RPBE ΔSCF on r2SCAN+rVV10 geometries run on clean Ir(111) surface, surface Ir atom (bonded to 9 Ir, and to N of the adsorbate; 0.1 Å above the adsorbate-free surface's top heavy atom) beside reacted SiMe3(NHSiMe3) (split into C4H13NSi2 (on Ir) and 2 × CH3 (on Ir)), surface coverage 0.98 nm⁻² (remark: its lab check passed, but had no case like this; other products may be lower) finished: Ir 4f7/2 core-level binding energy relative to EF (calibrated against one experimental peak) = 60.77 eV, ΔEB(Ir 4f7/2) relative to the substrate line = -0.04 eV